DFT results

Formula, Space group, Functional, Remark, Result
intermetallic Ti4WCo3, #123, r2SCAN, -, C11 261 GPa; C12 135 GPa; C13 114 GPa; C33 266 GPa; C44 83.2 GPa; C66 80.5 GPa
NiAuGa, Cmcm, r2SCAN, -, C44 47.4 GPa; C55 66.8 GPa; C66 37.9 GPa
intermetallic NbNiRuPt, #47, r2SCAN, -, C11 398 GPa; C12 217 GPa; C13 190 GPa; C22 381 GPa; C23 180 GPa; C33 401 GPa
TiCu6Al6, Immm, r2SCAN, -, C44 73.2 GPa; C55 87.1 GPa; C66 75.1 GPa
intermetallic Sc2CoZn, #123, r2SCAN, -, C11 150 GPa; C12 56.5 GPa; C13 64.0 GPa; C33 126 GPa; C44 66.8 GPa; C66 60.3 GPa
intermetallic La2IrAg, #11, r2SCAN, -, C44 21.5 GPa; C55 15.6 GPa; C66 25.8 GPa; C15 7.1 GPa; C25 2.9 GPa; C35 -1.9 GPa
SnSiO3, #13, r2SCAN, -, C11 63.7 GPa; C12 17.2 GPa; C13 27.2 GPa; C22 117 GPa; C23 19.5 GPa; C33 104 GPa
NaBiCr2O8, I-4m2, r2SCAN, -, C11 136 GPa; C12 25.1 GPa; C13 49.3 GPa; C33 203 GPa; C44 26.8 GPa; C66 5.9 GPa
RbTl5Br6, C2/m, r2SCAN+rVV10, -, C46 9.5 GPa
CdZnSn2Sb4 (cadmium zinc tin antimonide), #82, r2SCAN+rVV10, -, C16 -0.2 GPa
intermetallic Rh4CuAl5, #123, r2SCAN, -, C11 331 GPa; C12 129 GPa; C13 138 GPa; C33 296 GPa; C44 122 GPa; C66 118 GPa
LaErS3 (lanthanum erbium sulfide), #11, r2SCAN, -, C46 -2.6 GPa
α-tin monosulfide, -, r2SCAN+rVV10, -, C11 52.9 GPa; C12 15.8 GPa; C13 18.9 GPa; C22 85.1 GPa; C23 34.7 GPa; C33 36.9 GPa
LaAu4Zn2, I4/mmm, r2SCAN, -, C11 154 GPa; C12 108 GPa; C13 72.6 GPa; C33 194 GPa; C44 20.1 GPa; C66 20.4 GPa
BaAgAuF6 (barium silver gold fluoride), #5, r2SCAN, -, C44 0.2 GPa; C55 11.6 GPa; C66 2.4 GPa; C15 1.8 GPa; C25 1.4 GPa; C35 0.1 GPa
strontium germanate, #19, r2SCAN, -, C44 24.1 GPa; C55 31.7 GPa; C66 44.1 GPa
Sc2TaNbC4 (scandium tantalum niobium carbide), #10, r2SCAN, -, C46 14.2 GPa
BaSrSnGe (barium strontium tin germanide), #38, r2SCAN, -, C44 18.2 GPa; C55 18.2 GPa; C66 37.2 GPa
ScTa5C6 (scandium tantalum carbide), #12, r2SCAN, -, C11 607 GPa; C12 149 GPa; C13 176 GPa; C22 610 GPa; C23 180 GPa; C33 577 GPa
Mg3Fe2O5 (magnesium iron oxide), #2, r2SCAN+U, -, C11 277 GPa; C12 123 GPa; C13 154 GPa; C22 283 GPa; C23 82.5 GPa; C33 272 GPa
VMoO5, Cm, r2SCAN+U+rVV10, -, C46 1.0 GPa
La2HfO5, C2/c, r2SCAN, -, C46 -18.6 GPa
PdSnSe2 (palladium tin selenide), #31, r2SCAN, -, C11 91.7 GPa; C12 55.5 GPa; C13 64.9 GPa; C22 132 GPa; C23 60.2 GPa; C33 113 GPa
Sm3InN, Pm-3m, r2SCAN, -, C11 178 GPa; C12 40.7 GPa; C44 58.2 GPa
C14H8Cd3N10S6, #2, r2SCAN+rVV10, -, C24 -0.3 GPa; C25 -0.7 GPa; C26 -2.0 GPa; C34 3.4 GPa; C35 -1.5 GPa; C36 -1.0 GPa
intermetallic Sc3Mg13, #38, r2SCAN, -, C44 39.6 GPa; C55 15.0 GPa; C66 42.5 GPa
Rb2KInF6 (rubidium potassium indium fluoride), #14, r2SCAN, -, C44 13.1 GPa; C55 11.3 GPa; C66 19.6 GPa; C15 -1.1 GPa; C25 1.9 GPa; C35 -2.4 GPa
Ba3Fe3N5, P-1, r2SCAN, -, C11 106 GPa; C12 49.2 GPa; C13 55.1 GPa; C22 136 GPa; C23 59.4 GPa; C33 130 GPa
Rh3PtGe4, Pm, r2SCAN, -, C46 -1.6 GPa
P2Se, #8, r2SCAN+rVV10, -, C46 -6.1 GPa
Mg2TeS4, #43, r2SCAN, -, C44 23.4 GPa; C55 20.3 GPa; C66 17.5 GPa
intermetallic ScVSn, #129, r2SCAN, elastically unstable, C11 72.1 GPa; C12 104 GPa; C13 59.0 GPa; C33 167 GPa; C44 46.0 GPa; C66 90.0 GPa